r2SCAN gives the (010) surface of GaAlP2 [Pmc21] a surface energy γ of 0.76 J m-2.

r2SCAN gives the (100) Rh2O3(II)-type chromic oxide surface a surface energy γ of 1.44 J m-2.

r2SCAN+D4 predicts that the (201) BiGeSe2I surface [C2/m] has a surface energy γ of 0.18 J m-2.

r2SCAN predicts that the (111) ZrIrSb surface [F-43m] (remark: may be polar) has a surface energy γ of 1.79 J m-2.

r2SCAN gives the (101) Ag20Bi3RuF32 surface [I-4] (remark: may be polar) a surface energy γ of 0.43 J m-2.

r2SCAN predicts that the (10-11) Ti2TaO2N surface [P3121] has a surface energy γ of 2.14 J m-2.

r2SCAN gives the (103) surface of LiLa2CuO2Se2 [P4/nmm] a surface energy γ of 0.69 J m-2.

r2SCAN gives the (110) praseodymium dititanate surface [Fd-3m] a surface energy γ of 1.07 J m-2.